crystal & space group & system & method & remark & result \\
\hline
bare α-quartz SiO2(0001), closed by siloxane bridges & - & band of the C-C stretch of CH3 bonded to C (mixed with the N-C stretch of CH2 bonded to C and N; 3 modes per cell) at the reacting site after the step Hf(NEtMe)4 → Hf(NEtMe)3* + NEtMe*, 1.4 nm² cell & r2SCAN+rVV10 & such values missed their lab check in r2SCAN+rVV10; the product may have lower forms & harmonic wavenumber of the band's lowest mode 882 cm-1; harmonic wavenumber of the band's highest mode 893 cm-1 \\
monoclinic hafnium oxide & P2$_{1}$/c & substitutional Y on the Hf site adjacent to substitutional S on the O site ($\mathrm{Y_{Hf}}$–$\mathrm{S_{O}}$), ground-state configuration in each charge state & HSE06 & not checked against measurements & change in formation energy at a hydrostatic volume change of -1.5% (charge +1, Fermi level at the valence band top) 318 meV; change in formation energy at a hydrostatic volume change of +1.5% (charge +1, Fermi level at the valence band top) -308 meV; change in formation energy at -2% biaxial strain in the (001) plane (charge +1, Fermi level at the valence band top) 524 meV; change in formation energy at +2% biaxial strain in the (001) plane (charge +1, Fermi level at the valence band top) -600 meV; change in formation energy at -1% strain under uniaxial stress along [100] (charge +1, Fermi level at the valence band top) 162 meV; change in formation energy at +1% strain under uniaxial stress along [100] (charge +1, Fermi level at the valence band top) -159 meV \\